Relaxed structures from a DFT study of the reaction O-Ta(NtBu)(NEt2)2* + H2O → O-Ta(NtBu)(NEt2)(OH)* + HNEt2 (co-reactant's ligand exchange; following O-H* + Ta(NtBu)(NEt2)3 → O-Ta(NtBu)(NEt2)2* + HNEt2; the grafted Ta is bonded to one O and two OH of the surface) on hydroxylated α-Al2O3(0001), with 15.3 bridging OH per nm²

They can include metastable forms, forms that only their symmetry keeps from distorting, and reference structures, such as a clean host or a free molecule. Many lattices were held, and may come from another functional. Learned potentials proposed many of the starting structures, and made any amorphous part.

A slab (49 Al, 12 C, 49 H, 3 N, 84 O and 1 Ta atoms), relaxed in r2SCAN+rVV10 with the first 35 atoms held:
198
Lattice="12.5758 0 0 -6.2879 10.891 0 0 0 27.5" pbc="T T F"
Al 0.001 0 6
Al 8.085 1.556 6
Al 3.594 3.112 6
Al -0.897 4.668 6
Al 7.187 6.224 6
Al 2.696 7.78 6
Al -1.796 9.335 6
O 11.002 0.59 6.137
O 1.299 1.069 6.137
O 3.871 1.453 6.137
O 6.511 2.146 6.137
O 9.383 2.625 6.137
O -0.621 3.009 6.137
O 2.019 3.702 6.137
O 4.892 4.181 6.137
O 7.464 4.565 6.137
O -2.472 5.258 6.137
O 0.401 5.737 6.137
O 2.972 6.121 6.137
O 5.612 6.814 6.137
O -4.091 7.293 6.137
O -1.519 7.677 6.137
O 1.121 8.369 6.137
O 3.994 8.848 6.137
O 6.565 9.233 6.137
O -3.37 9.925 6.137
O -0.498 10.404 6.137
O 2.074 10.788 6.137
Al 5.39 1.038 7.002
Al 0.899 2.594 7.002
Al 8.984 4.149 7.002
Al 4.492 5.705 7.002
Al 0.001 7.261 7.002
Al -4.49 8.817 7.002
Al 3.594 10.373 7.002
Al 2.695 0.519 7.279
Al 10.781 2.075 7.279
Al 6.29 3.631 7.28
Al 1.796 5.186 7.28
Al -2.695 6.741 7.278
Al 5.392 8.3 7.28
Al 0.899 9.856 7.278
O 4.28 0.068 8.281
O 6.788 0.557 8.279
O 9.599 0.93 8.277
O -0.214 1.624 8.278
O 2.298 2.116 8.274
O 5.109 2.489 8.282
O 7.869 3.176 8.279
O 10.381 3.667 8.276
O 0.614 4.048 8.278
O 3.381 4.737 8.281
O 5.887 5.224 8.276
O 8.7 5.597 8.273
O -1.114 6.291 8.278
O 1.399 6.785 8.281
O 4.205 7.153 8.282
O 6.969 7.847 8.275
O -3.092 8.338 8.274
O -0.282 8.712 8.281
O 2.477 9.401 8.282
O 4.993 9.895 8.278
O -4.773 10.266 8.273
Al 3.595 3.109 9.148
Al 7.188 6.222 9.143
Al -1.801 9.337 9.147
Al 0.009 0.004 9.153
Al 8.088 1.554 9.15
Al -0.905 4.664 9.16
Al 2.695 7.782 9.15
Al 5.387 1.035 9.615
Al 0.902 2.59 9.611
Al 8.982 4.145 9.609
Al 4.49 5.703 9.606
Al -0.01 7.27 9.597
Al -4.49 8.823 9.606
Al 3.602 10.377 9.607
O 2.217 3.611 10.44
O 8.291 7.18 10.442
O 8.369 0.119 10.459
O 11.19 0.481 10.465
O 1.115 0.958 10.456
O 3.867 1.676 10.464
O 6.701 2.026 10.466
O 9.2 2.517 10.464
O -0.605 3.24 10.467
O 4.699 4.082 10.481
O 7.458 4.784 10.453
O -2.284 5.132 10.459
O 0.206 5.654 10.457
O 2.962 6.334 10.483
O 5.796 6.701 10.454
O -1.525 7.897 10.461
O 1.306 8.243 10.487
O 3.814 8.737 10.454
O 6.572 9.461 10.46
O -3.183 9.82 10.458
O -0.67 10.285 10.47
Al 1.76 5.171 11.33
Al 2.697 0.526 11.432
Al 10.788 2.084 11.39
Al 6.297 3.624 11.387
Al -2.724 6.716 11.363
Al 5.412 8.306 11.381
Al 0.923 9.852 11.372
Al -0.013 0.028 11.721
Al 8.07 1.571 11.72
Al 3.58 3.12 11.715
Al 7.149 6.24 11.707
Al 2.729 7.79 11.722
Al -1.819 9.338 11.699
Al -0.865 4.689 11.756
O 5.128 2.656 12.544
O 4.259 7.308 12.53
O 6.95 0.415 12.609
H 4.816 0.599 12.648
O 9.61 1.105 12.57
O -0.415 1.556 12.613
O 2.454 2.023 12.553
H 0.327 2.186 12.614
O 7.666 3.091 12.625
O -2.013 3.559 12.607
O 0.679 4.358 12.628
O 6.039 5.103 12.603
H 3.916 5.308 12.645
O 8.674 5.757 12.553
O -1.4 6.205 12.596
O 6.78 7.772 12.603
O -2.979 8.227 12.557
H 7.543 8.377 12.621
O -0.266 8.811 12.603
O 2.287 9.311 12.609
O 5.146 9.781 12.598
O -4.769 10.458 12.592
O -2.196 10.843 12.611
H 8.42 3.708 12.655
O 3.163 4.68 12.667
O 1.629 6.692 12.737
H -0.801 6.951 12.701
H 3.039 9.931 12.652
H 0.848 7.264 12.826
H 7.367 0.141 13.432
H 6.453 4.801 13.417
H 5.524 9.494 13.435
H 9.777 1.376 13.474
H 2.235 2.272 13.495
H 5.306 2.781 13.476
H -1.63 3.304 13.453
H 8.837 6.025 13.459
H 4.372 7.534 13.455
H -2.75 8.025 13.468
H -0.181 9.206 13.477
H -4.605 10.793 13.477
Ta 1.549 4.994 14.375
H 4.639 5.626 14.409
H -2.387 5.083 14.524
H 3.734 0.928 14.664
H -1.398 7.467 14.725
N 1.982 3.069 15.037
H 4.024 3.433 15.002
H 6.053 7.359 15.129
H 4.482 8.192 15.14
H -0.011 2.526 15.22
H 1.092 1.181 15.403
N 0.108 5.41 15.355
C 4.371 6.014 15.392
N 2.916 6.015 15.521
C 3.779 1.4 15.649
C 3.317 2.854 15.608
C -2.272 4.986 15.604
C 5.061 7.373 15.589
C 0.947 2.245 15.665
H -2.106 3.928 15.838
C -1.339 7.306 15.803
H 4.816 1.357 15.997
H 4.822 5.315 16.118
H 9.383 5.3 16.109
C -1.071 5.817 16.073
H -0.522 7.921 16.193
H 3.184 0.802 16.344
H -2.272 7.634 16.274
H 3.385 3.287 16.619
H 5.175 7.628 16.646
C 2.511 6.734 16.734
H 1.432 6.861 16.698
H 2.941 7.746 16.742
C 0.869 2.374 17.181
H 0.824 3.428 17.459
H -0.024 1.872 17.566
C -0.912 5.62 17.59
H 1.737 1.93 17.677
H -0.823 4.56 17.834
C 2.892 6.023 18.029
H -0.031 6.138 17.972
H 2.432 5.032 18.068
H 3.974 5.898 18.129
H -1.793 6.013 18.11
H 2.547 6.596 18.896

A slab (49 Al, 8 C, 40 H, 2 N, 85 O and 1 Ta atoms), relaxed in r2SCAN+rVV10 with the first 35 atoms held:
185
Lattice="12.5758 0 0 -6.2879 10.891 0 0 0 27.5" pbc="T T F"
Al 0.001 0 6
Al 8.085 1.556 6
Al 3.594 3.112 6
Al -0.897 4.668 6
Al 7.187 6.224 6
Al 2.696 7.78 6
Al -1.796 9.335 6
O 11.002 0.59 6.137
O 1.299 1.069 6.137
O 3.871 1.453 6.137
O 6.511 2.146 6.137
O 9.383 2.625 6.137
O -0.621 3.009 6.137
O 2.019 3.702 6.137
O 4.892 4.181 6.137
O 7.464 4.565 6.137
O -2.472 5.258 6.137
O 0.401 5.737 6.137
O 2.972 6.121 6.137
O 5.612 6.814 6.137
O -4.091 7.293 6.137
O -1.519 7.677 6.137
O 1.121 8.369 6.137
O 3.994 8.848 6.137
O 6.565 9.233 6.137
O -3.37 9.925 6.137
O -0.498 10.404 6.137
O 2.074 10.788 6.137
Al 5.39 1.038 7.002
Al 0.899 2.594 7.002
Al 8.984 4.149 7.002
Al 4.492 5.705 7.002
Al 0.001 7.261 7.002
Al -4.49 8.817 7.002
Al 3.594 10.373 7.002
Al 2.695 0.518 7.277
Al 10.779 2.076 7.28
Al 6.292 3.632 7.28
Al 1.795 5.189 7.278
Al -2.693 6.741 7.281
Al 5.39 8.298 7.279
Al 0.9 9.854 7.279
O 4.273 0.069 8.284
O 6.785 0.561 8.278
O 9.598 0.932 8.276
O -0.213 1.622 8.277
O 2.297 2.117 8.276
O 5.104 2.487 8.28
O 7.868 3.179 8.28
O 10.382 3.67 8.277
O 0.616 4.042 8.282
O 3.377 4.736 8.275
O 5.89 5.227 8.278
O 8.702 5.598 8.279
O -1.114 6.29 8.28
O 1.398 6.782 8.276
O 4.21 7.155 8.277
O 6.973 7.844 8.282
O -3.093 8.339 8.276
O -0.283 8.713 8.274
O 2.482 9.403 8.277
O 4.992 9.891 8.273
O -4.774 10.268 8.278
Al 3.592 3.119 9.127
Al -1.792 9.33 9.149
Al 6.285 10.888 9.141
Al 8.088 1.557 9.152
Al -0.904 4.667 9.165
Al 7.192 6.218 9.157
Al 2.696 7.78 9.152
Al 5.392 1.039 9.606
Al 0.894 2.602 9.607
Al 8.986 4.153 9.615
Al 4.497 5.714 9.606
Al -0.001 7.264 9.609
Al -4.494 8.804 9.605
Al 3.588 10.369 9.608
O 1.309 8.269 10.447
O 8.356 0.125 10.457
O 11.186 0.472 10.452
O 1.119 0.974 10.461
O 3.852 1.676 10.466
O 6.689 2.039 10.468
O 9.196 2.519 10.463
O -0.618 3.225 10.465
O 2.214 3.593 10.474
O 4.714 4.077 10.454
O 7.464 4.789 10.466
O -2.276 5.132 10.473
O 0.209 5.622 10.452
O 2.975 6.341 10.454
O 5.804 6.701 10.467
O 8.307 7.181 10.466
O -1.518 7.905 10.461
O 3.811 8.739 10.463
O 6.57 9.458 10.461
O -3.19 9.806 10.461
O -0.692 10.301 10.463
Al 2.685 0.496 11.339
Al 10.772 2.073 11.383
Al 6.304 3.634 11.412
Al 1.774 5.216 11.367
Al -2.673 6.725 11.389
Al 5.394 8.289 11.392
Al 0.899 9.854 11.383
Al 12.548 0.008 11.702
Al 8.059 1.577 11.72
Al 3.62 3.133 11.659
Al 7.178 6.242 11.728
Al 2.673 7.798 11.724
Al -1.822 9.359 11.723
Al -0.862 4.662 11.759
O 1.527 6.683 12.533
O 4.052 0.03 12.597
O 6.922 0.449 12.59
H 4.832 0.618 12.609
O 9.594 1.094 12.563
O -0.459 1.513 12.59
O 5.113 2.678 12.565
O 7.677 3.101 12.624
O -2.005 3.546 12.63
O 0.692 4.233 12.633
O 3.179 4.649 12.622
O 6.037 5.119 12.607
O 8.721 5.763 12.564
O -1.301 6.206 12.613
H -0.537 6.811 12.636
O 4.219 7.313 12.563
O 6.774 7.766 12.624
O -2.941 8.225 12.605
O -0.284 8.899 12.567
O 2.27 9.329 12.613
O 5.148 9.767 12.601
H 3.015 9.955 12.645
O -4.759 10.502 12.564
H 0.256 2.155 12.685
H 8.432 3.715 12.651
H 3.912 5.289 12.729
H 7.537 8.368 12.657
O 2.487 2.117 12.755
H 7.279 0.191 13.444
H 3.065 1.659 13.389
H -2.558 7.943 13.441
H 5.527 9.493 13.441
H 9.759 1.373 13.465
H 5.09 2.93 13.497
H -1.599 3.28 13.464
H 6.375 4.828 13.459
H 8.901 5.978 13.479
H 1.631 6.399 13.475
H 4.363 7.567 13.476
H -0.1 9.127 13.479
H -4.646 10.799 13.469
Ta 1.774 3.782 14.238
H 12.022 0.502 14.658
H 2.63 8.208 14.724
O 3.581 3.277 14.953
N 1.711 5.634 15.107
H 3.768 5.91 15.07
H -0.363 5.594 15.17
N 0.682 2.801 15.276
H 10.568 2.445 15.376
H 0.316 7.184 15.427
H 0.929 0.118 15.569
C -0.091 0.515 15.646
C 0.454 6.117 15.678
C 2.917 6.253 15.667
C 2.891 7.779 15.697
H 3.562 2.863 15.82
H 3.876 8.158 15.99
C -0.046 1.956 16.177
C 11.095 2.479 16.336
H 5.635 10.758 16.327
H 2.173 8.161 16.427
H -1.472 3.517 16.679
H 3.109 5.88 16.687
H 10.529 1.876 17.053
C 0.33 5.932 17.184
H 1.676 1.58 17.437
H 0.487 4.883 17.442
C 0.65 1.943 17.547
H -0.664 6.229 17.529
H 1.064 6.529 17.732
H 0.687 2.944 17.979
H 0.126 1.283 18.246

A slab (49 Al, 8 C, 40 H, 2 N, 85 O and 1 Ta atoms), relaxed in r2SCAN+rVV10 with the first 35 atoms held:
185
Lattice="12.5758 0 0 -6.2879 10.891 0 0 0 27.5" pbc="T T F"
Al 0.001 0 6
Al 8.085 1.556 6
Al 3.594 3.112 6
Al -0.897 4.668 6
Al 7.187 6.224 6
Al 2.696 7.78 6
Al -1.796 9.335 6
O 11.002 0.59 6.137
O 1.299 1.069 6.137
O 3.871 1.453 6.137
O 6.511 2.146 6.137
O 9.383 2.625 6.137
O -0.621 3.009 6.137
O 2.019 3.702 6.137
O 4.892 4.181 6.137
O 7.464 4.565 6.137
O -2.472 5.258 6.137
O 0.401 5.737 6.137
O 2.972 6.121 6.137
O 5.612 6.814 6.137
O -4.091 7.293 6.137
O -1.519 7.677 6.137
O 1.121 8.369 6.137
O 3.994 8.848 6.137
O 6.565 9.233 6.137
O -3.37 9.925 6.137
O -0.498 10.404 6.137
O 2.074 10.788 6.137
Al 5.39 1.038 7.002
Al 0.899 2.594 7.002
Al 8.984 4.149 7.002
Al 4.492 5.705 7.002
Al 0.001 7.261 7.002
Al -4.49 8.817 7.002
Al 3.594 10.373 7.002
Al 2.695 0.517 7.277
Al 10.779 2.076 7.28
Al 6.292 3.632 7.279
Al 1.795 5.189 7.279
Al -2.693 6.741 7.281
Al 5.39 8.298 7.279
Al 0.9 9.854 7.279
O 4.274 0.068 8.282
O 6.786 0.561 8.278
O 9.598 0.932 8.276
O -0.213 1.622 8.277
O 2.297 2.117 8.275
O 5.105 2.487 8.279
O 7.868 3.179 8.28
O 10.382 3.669 8.277
O 0.617 4.043 8.282
O 3.376 4.737 8.276
O 5.89 5.227 8.277
O 8.701 5.598 8.279
O -1.113 6.29 8.281
O 1.399 6.783 8.277
O 4.209 7.155 8.279
O 6.972 7.844 8.281
O -3.093 8.339 8.276
O -0.282 8.713 8.275
O 2.481 9.403 8.277
O 4.992 9.891 8.273
O -4.774 10.268 8.277
Al 3.592 3.118 9.126
Al -1.792 9.331 9.149
Al 6.286 10.889 9.141
Al 8.088 1.557 9.151
Al -0.903 4.666 9.165
Al 7.191 6.218 9.157
Al 2.695 7.781 9.154
Al 5.393 1.038 9.606
Al 0.895 2.601 9.607
Al 8.986 4.153 9.614
Al 4.495 5.714 9.607
Al -0.001 7.263 9.609
Al -4.493 8.806 9.605
Al 3.588 10.37 9.608
O 8.358 0.125 10.457
O 11.186 0.473 10.453
O 1.119 0.973 10.461
O 3.852 1.675 10.46
O 6.691 2.039 10.467
O 9.197 2.52 10.463
O -0.615 3.226 10.466
O 2.215 3.593 10.473
O 4.713 4.078 10.455
O 7.464 4.789 10.466
O -2.276 5.131 10.47
O 0.213 5.623 10.455
O 2.973 6.341 10.463
O 5.804 6.7 10.466
O 8.306 7.181 10.464
O -1.518 7.906 10.459
O 1.309 8.266 10.453
O 3.81 8.74 10.462
O 6.57 9.458 10.46
O -3.19 9.807 10.461
O -0.69 10.302 10.463
Al 2.685 0.499 11.346
Al 10.774 2.074 11.384
Al 6.303 3.632 11.412
Al 1.775 5.21 11.374
Al -2.676 6.724 11.385
Al 5.396 8.29 11.389
Al 0.899 9.855 11.385
Al 12.549 0.008 11.702
Al 8.061 1.579 11.718
Al 3.619 3.128 11.656
Al 7.176 6.241 11.729
Al 2.678 7.801 11.726
Al -1.823 9.359 11.721
Al -0.858 4.664 11.759
O 1.533 6.684 12.55
O 4.053 0.026 12.596
O 6.927 0.45 12.593
H 4.828 0.619 12.611
O 9.595 1.098 12.565
O -0.457 1.513 12.59
O 5.114 2.672 12.556
O 7.676 3.102 12.623
O -1.998 3.548 12.633
O 0.697 4.244 12.637
O 3.182 4.644 12.628
O 6.034 5.118 12.608
O 8.719 5.761 12.563
O -1.306 6.209 12.598
H -0.553 6.826 12.63
O 4.224 7.314 12.556
O 6.774 7.766 12.624
O -2.942 8.224 12.603
O -0.285 8.9 12.572
O 2.271 9.329 12.616
O 5.147 9.768 12.6
H 3.017 9.954 12.649
O -4.761 10.496 12.565
O 2.481 2.103 12.733
H 0.261 2.154 12.68
H 8.43 3.717 12.651
H 3.926 5.275 12.716
H 7.539 8.367 12.656
H 7.298 0.199 13.443
H 3.055 1.677 13.393
H -2.561 7.944 13.441
H 5.53 9.491 13.439
H 9.758 1.384 13.465
H 5.085 2.894 13.497
H -1.582 3.28 13.463
H 6.375 4.822 13.457
H 8.903 5.981 13.477
H 1.577 6.444 13.493
H 4.37 7.575 13.467
H -0.12 9.167 13.477
H -4.641 10.793 13.47
Ta 1.779 3.769 14.245
H 11.985 0.517 14.674
H 2.641 8.104 14.677
H 3.819 5.825 14.816
O 3.575 3.133 14.915
H -0.918 5.732 15.036
H -0.246 7.346 15.237
H 10.519 2.482 15.327
N 0.643 2.825 15.263
N 1.814 5.506 15.308
H 0.878 0.154 15.614
C 3.101 6.156 15.573
C 3.056 7.685 15.599
C -0.141 0.553 15.668
H 4.068 8.086 15.739
H 3.563 2.788 15.812
C -0.463 6.409 15.763
C -0.106 2.004 16.169
C 11.035 2.534 16.292
C 0.808 5.808 16.338
H 2.453 8.06 16.43
H 5.574 10.812 16.355
H 3.505 5.795 16.535
H -1.536 3.58 16.613
H -1.189 6.615 16.557
H 0.552 4.889 16.876
H 10.457 1.948 17.014
H 1.235 6.496 17.078
H 1.592 1.661 17.472
C 0.564 2.029 17.551
H 0.594 3.045 17.951
H 0.025 1.393 18.261

A slab (49 Al, 8 C, 40 H, 2 N, 85 O and 1 Ta atoms), relaxed in r2SCAN+rVV10 with the first 35 atoms held:
185
Lattice="12.5758 0 0 -6.2879 10.891 0 0 0 27.5" pbc="T T F"
Al 0.001 0 6
Al 8.085 1.556 6
Al 3.594 3.112 6
Al -0.897 4.668 6
Al 7.187 6.224 6
Al 2.696 7.78 6
Al -1.796 9.335 6
O 11.002 0.59 6.137
O 1.299 1.069 6.137
O 3.871 1.453 6.137
O 6.511 2.146 6.137
O 9.383 2.625 6.137
O -0.621 3.009 6.137
O 2.019 3.702 6.137
O 4.892 4.181 6.137
O 7.464 4.565 6.137
O -2.472 5.258 6.137
O 0.401 5.737 6.137
O 2.972 6.121 6.137
O 5.612 6.814 6.137
O -4.091 7.293 6.137
O -1.519 7.677 6.137
O 1.121 8.369 6.137
O 3.994 8.848 6.137
O 6.565 9.233 6.137
O -3.37 9.925 6.137
O -0.498 10.404 6.137
O 2.074 10.788 6.137
Al 5.39 1.038 7.002
Al 0.899 2.594 7.002
Al 8.984 4.149 7.002
Al 4.492 5.705 7.002
Al 0.001 7.261 7.002
Al -4.49 8.817 7.002
Al 3.594 10.373 7.002
Al 2.695 0.518 7.277
Al 10.78 2.076 7.28
Al 6.291 3.632 7.279
Al 1.794 5.189 7.279
Al -2.693 6.741 7.281
Al 5.39 8.298 7.279
Al 0.9 9.854 7.278
O 4.274 0.069 8.283
O 6.785 0.562 8.277
O 9.599 0.932 8.276
O -0.213 1.622 8.28
O 2.297 2.116 8.276
O 5.104 2.487 8.279
O 7.868 3.179 8.279
O 10.382 3.669 8.278
O 0.616 4.042 8.284
O 3.376 4.737 8.275
O 5.89 5.227 8.277
O 8.702 5.598 8.28
O -1.113 6.29 8.281
O 1.398 6.782 8.276
O 4.21 7.155 8.277
O 6.973 7.844 8.282
O -3.093 8.338 8.276
O -0.283 8.713 8.274
O 2.482 9.403 8.276
O 4.992 9.892 8.274
O -4.774 10.268 8.278
Al 8.088 1.558 9.148
Al 3.591 3.119 9.126
Al -1.792 9.33 9.148
Al 6.285 10.888 9.145
Al -0.904 4.666 9.168
Al 7.192 6.217 9.157
Al 2.696 7.781 9.151
Al 5.392 1.038 9.604
Al 0.893 2.602 9.609
Al 8.987 4.152 9.616
Al 4.496 5.714 9.605
Al -0.001 7.262 9.609
Al -4.494 8.804 9.605
Al 3.588 10.371 9.608
O 1.309 8.268 10.447
O 8.355 0.125 10.453
O 11.186 0.473 10.459
O 1.118 0.974 10.465
O 3.851 1.675 10.463
O 6.688 2.04 10.465
O 9.196 2.519 10.461
O -0.616 3.224 10.473
O 2.213 3.593 10.474
O 4.712 4.077 10.453
O 7.464 4.789 10.466
O -2.275 5.132 10.474
O 0.21 5.622 10.456
O 2.975 6.342 10.454
O 5.805 6.701 10.465
O 8.307 7.181 10.467
O -1.517 7.903 10.461
O 3.811 8.741 10.461
O 6.57 9.458 10.462
O -3.187 9.805 10.457
O -0.692 10.301 10.461
Al 2.687 0.495 11.337
Al 10.771 2.071 11.392
Al 6.302 3.634 11.41
Al 1.776 5.216 11.369
Al -2.672 6.723 11.39
Al 5.395 8.29 11.389
Al 0.898 9.853 11.38
Al 12.551 0.009 11.71
Al 8.054 1.577 11.711
Al 3.617 3.13 11.659
Al 7.177 6.242 11.728
Al 2.676 7.801 11.722
Al -1.821 9.358 11.721
Al -0.858 4.661 11.767
O 1.531 6.687 12.537
O 4.052 0.028 12.595
O 6.92 0.449 12.588
H 4.831 0.617 12.609
O 9.583 1.097 12.561
O -0.457 1.506 12.609
O 5.113 2.675 12.559
O 7.675 3.1 12.621
O -2.007 3.546 12.629
H 8.43 3.713 12.645
O 0.699 4.242 12.641
O 3.184 4.649 12.621
O 6.035 5.119 12.607
O 8.72 5.762 12.564
O -1.301 6.205 12.619
H -0.539 6.812 12.64
O 4.223 7.313 12.554
O 6.773 7.765 12.626
O -2.939 8.224 12.606
O -0.283 8.898 12.567
O 2.27 9.331 12.611
O 5.148 9.767 12.604
H 3.013 9.96 12.644
O -4.75 10.492 12.554
H 0.258 2.149 12.699
H 3.924 5.284 12.716
H 7.538 8.366 12.654
O 2.482 2.117 12.753
H 7.283 0.191 13.439
H 3.057 1.67 13.395
H -2.549 7.939 13.438
H 5.52 9.487 13.445
H 9.702 1.402 13.463
H 5.088 2.916 13.495
H -1.632 3.29 13.48
H 6.377 4.822 13.456
H 8.901 5.979 13.48
H 1.628 6.415 13.479
H 4.368 7.567 13.467
H -0.102 9.135 13.477
H -4.585 10.74 13.466
Ta 1.789 3.802 14.247
H 2.689 8.206 14.677
H 0.215 0.259 14.8
H 10.892 1.673 14.786
O 3.591 3.233 14.938
H 3.844 5.89 14.893
N 1.796 5.634 15.149
N 0.682 2.847 15.291
H -0.244 5.565 15.514
C 3.062 6.241 15.574
H 0.435 7.178 15.621
C 3.059 7.769 15.609
C 0.439 0.502 15.842
C 11.033 2.012 15.815
H 3.571 2.835 15.813
H 4.078 8.134 15.784
H 10.672 3.041 15.916
C 0.625 6.121 15.879
H 1.518 0.423 16.01
C -0.043 1.933 16.125
H 2.44 8.158 16.422
H 10.448 1.368 16.479
H 6.221 10.668 16.488
H 3.355 5.862 16.567
C 0.731 5.983 17.394
C 0.186 2.264 17.605
H 1.016 4.962 17.657
H 1.256 2.276 17.833
H -0.227 3.246 17.843
H 1.476 6.661 17.818
H -0.229 6.208 17.869
H -0.299 1.522 18.247

A slab (49 Al, 8 C, 40 H, 2 N, 85 O and 1 Ta atoms), relaxed in r2SCAN+rVV10 with the first 35 atoms held:
185
Lattice="12.5758 0 0 -6.2879 10.891 0 0 0 27.5" pbc="T T F"
Al 0.001 0 6
Al 8.085 1.556 6
Al 3.594 3.112 6
Al -0.897 4.668 6
Al 7.187 6.224 6
Al 2.696 7.78 6
Al -1.796 9.335 6
O 11.002 0.59 6.137
O 1.299 1.069 6.137
O 3.871 1.453 6.137
O 6.511 2.146 6.137
O 9.383 2.625 6.137
O -0.621 3.009 6.137
O 2.019 3.702 6.137
O 4.892 4.181 6.137
O 7.464 4.565 6.137
O -2.472 5.258 6.137
O 0.401 5.737 6.137
O 2.972 6.121 6.137
O 5.612 6.814 6.137
O -4.091 7.293 6.137
O -1.519 7.677 6.137
O 1.121 8.369 6.137
O 3.994 8.848 6.137
O 6.565 9.233 6.137
O -3.37 9.925 6.137
O -0.498 10.404 6.137
O 2.074 10.788 6.137
Al 5.39 1.038 7.002
Al 0.899 2.594 7.002
Al 8.984 4.149 7.002
Al 4.492 5.705 7.002
Al 0.001 7.261 7.002
Al -4.49 8.817 7.002
Al 3.594 10.373 7.002
Al 2.695 0.518 7.277
Al 10.779 2.076 7.28
Al 6.291 3.632 7.28
Al 1.795 5.189 7.278
Al -2.693 6.741 7.281
Al 5.39 8.298 7.279
Al 0.9 9.854 7.279
O 4.273 0.069 8.284
O 6.785 0.561 8.279
O 9.598 0.932 8.276
O -0.213 1.622 8.277
O 2.297 2.116 8.275
O 5.104 2.487 8.28
O 7.868 3.179 8.28
O 10.381 3.669 8.277
O 0.617 4.042 8.282
O 3.377 4.736 8.275
O 5.89 5.227 8.278
O 8.702 5.598 8.279
O -1.114 6.29 8.28
O 1.398 6.782 8.276
O 4.21 7.155 8.277
O 6.973 7.844 8.282
O -3.093 8.339 8.276
O -0.284 8.713 8.274
O 2.482 9.403 8.277
O 4.992 9.891 8.273
O -4.774 10.268 8.278
Al 3.591 3.119 9.128
Al -1.793 9.331 9.15
Al 6.285 10.888 9.141
Al 8.088 1.557 9.152
Al -0.904 4.666 9.165
Al 7.192 6.218 9.157
Al 2.696 7.78 9.152
Al 5.392 1.039 9.607
Al 0.893 2.602 9.606
Al 8.986 4.152 9.615
Al 4.496 5.714 9.606
Al -0.001 7.264 9.609
Al -4.494 8.804 9.605
Al 3.588 10.369 9.608
O 1.309 8.269 10.447
O 8.357 0.125 10.458
O 11.185 0.472 10.452
O 1.119 0.974 10.461
O 3.852 1.676 10.466
O 6.689 2.039 10.469
O 9.196 2.52 10.463
O -0.618 3.226 10.464
O 2.213 3.593 10.474
O 4.713 4.077 10.455
O 7.464 4.789 10.466
O -2.277 5.132 10.473
O 0.209 5.622 10.452
O 2.975 6.341 10.454
O 5.804 6.701 10.467
O 8.307 7.181 10.466
O -1.518 7.905 10.461
O 3.811 8.74 10.463
O 6.57 9.458 10.462
O -3.191 9.806 10.462
O -0.692 10.302 10.463
Al 2.685 0.497 11.342
Al 10.772 2.073 11.383
Al 6.304 3.633 11.412
Al 1.774 5.216 11.366
Al -2.673 6.726 11.39
Al 5.394 8.289 11.393
Al 0.899 9.853 11.383
Al 12.548 0.007 11.702
Al 8.059 1.577 11.72
Al 3.618 3.133 11.66
Al 7.177 6.242 11.729
Al 2.674 7.798 11.724
Al -1.823 9.36 11.723
Al -0.864 4.663 11.758
O 1.528 6.682 12.532
O 4.051 0.03 12.598
O 6.923 0.449 12.592
H 4.831 0.618 12.61
O 9.594 1.097 12.566
O -0.456 1.515 12.586
O 5.113 2.676 12.564
O 7.676 3.101 12.624
O -2.001 3.545 12.634
O 0.691 4.233 12.629
O 3.178 4.646 12.624
O 6.037 5.118 12.609
O 8.721 5.762 12.564
O -1.301 6.206 12.614
H -0.536 6.811 12.635
O 4.219 7.312 12.561
O 6.773 7.766 12.625
O -2.942 8.225 12.605
O -0.284 8.899 12.568
O 2.269 9.328 12.614
O 5.147 9.768 12.602
H 3.015 9.954 12.647
O -4.761 10.502 12.567
H 0.261 2.157 12.669
H 8.431 3.716 12.651
H 3.912 5.286 12.728
H 7.537 8.368 12.659
O 2.484 2.115 12.753
H 7.283 0.188 13.444
H 3.062 1.667 13.393
H -2.559 7.943 13.441
H 5.525 9.497 13.443
H 9.752 1.389 13.466
H 5.096 2.923 13.498
H -1.583 3.277 13.462
H 6.379 4.826 13.459
H 8.905 5.971 13.48
H 1.635 6.397 13.474
H 4.364 7.567 13.474
H -0.101 9.128 13.479
H -4.646 10.808 13.469
Ta 1.763 3.781 14.239
H 11.873 0.586 14.679
H 2.671 8.202 14.714
O 3.557 3.244 14.96
H 3.794 5.882 15.012
N 1.733 5.637 15.1
H -0.34 5.644 15.198
N 0.649 2.83 15.279
H 10.523 2.608 15.446
H 0.381 7.221 15.432
H 0.774 0.131 15.559
C 2.962 6.234 15.632
C -0.222 0.579 15.659
C 0.497 6.153 15.688
C 2.964 7.761 15.672
H 3.532 2.842 15.833
H 3.967 8.12 15.928
C -0.097 2.014 16.194
C -1.5 2.603 16.392
H 2.283 8.15 16.434
H 5.486 10.85 16.351
H 3.174 5.851 16.644
H -1.434 3.635 16.747
H 10.5 2.019 17.117
C 0.396 5.981 17.198
H 1.638 1.548 17.407
C 0.634 1.961 17.544
H 0.527 4.929 17.461
H -0.583 6.309 17.56
H 1.157 6.56 17.728
H 0.732 2.959 17.978
H 0.098 1.326 18.257
